Formula & Space group & Case & Method & Remark & ¹⁸¹Ta isotropic hyperfine constant a [MHz] \\
\hline
monoclinic HfO2 & P21/c & Al on Hf's site next to Ta on Hf's site, charge +1, spin 1/2, about C1 symmetry, nucleus: Ta with 7 O at 1.95 to 2.24 Å, part of the defect, 4.04 Å from the atom with the most spin & PBEsol on HSE06 geometries & transition-metal guests' couplings missed their lab check; a lower, rearranged state exists; the PAW potential made test molecules' isotropic parts too large; the isotropic part lacks core polarization & -0.76 \\